Calculated properties

At the PBEsol level, the (110) surface of PuSb2 (space group No. 64) (6.5 Å film) shows a DOS within ~0.4 eV of EF of 2.722 states/eV per atom, an electron spin polarization in an energy window around EF of 80.55 % and a highest spin moment of any atom of 5.018 Bohr magnetons.
At the MACE-MPA-0 (machine-learned potential) level, the (11-20) surface of Co2Pd2Ni3 (space group No. 160) (3.9 Å film) shows an E_surf of 1.9 J m⁻².
At the HSE06 level, the (010) surface of CaAgSb (space group No. 62) (6.8 Å film) shows a calculated bandgap energy of 0.9 eV.
At the PBEsol level, Hf4Ta4Mn7Ru (space group No. 215) shows a mean atomic volume of 15 Å³ per atom.
At the PBEsol level, Ga4AlBN4Sb2 (space group Cm) shows a calculated bandgap energy of 0.0 eV.
According to HSE06, the (100) surface of Fe3S (space group No. 82) (8.9 Å film) (remark: doubtful) has a workfunction of 4.1 eV.
At the AM05 level, the (10-10) surface of Ag5Se (space group P-62m) (13.1 Å film) shows a workfunction of 4.8 eV.
At the r²SCAN level, ruthenium substituting for calcium in alpha-CaF2 (1 in 8) shows a lattice constant a of 5.437 Å and a change in cell volume per atom of -0.124 %.